Cd at the Hf position in melt-quenched amorphous Hf–O (33.3 at.% Hf and 66.7 at.% O) was studied in HSE06 (remark: this method failed its lab check; a learned potential made the glass), where its standard deviation over sites of the transition level above valence band (0/-1) equals 0.45 eV, its standard deviation over sites of the transition level above valence band (-1/-2) equals 0.25 eV and its standard deviation over sites of the transition level above valence band (0/-2) equals 0.18 eV.
Within HSE06, Pd at the Si position in melt-quenched amorphous silicon-nitrogen (42.9 at.% Si and 57.1 at.% N) (remark: this method failed its lab check in oxides; a learned potential made the glass) is found to have a standard deviation over sites of the transition level above valence band (0/-1) of 0.65 eV, a standard deviation over sites of the transition level above valence band (-1/-2) of 0.66 eV, a standard deviation over sites of the transition level above valence band (-2/-3) of 0.62 eV, a standard deviation over sites of the transition level above valence band (0/-2) of 0.46 eV and a standard deviation over sites of the transition level above valence band (-1/-3) of 0.50 eV.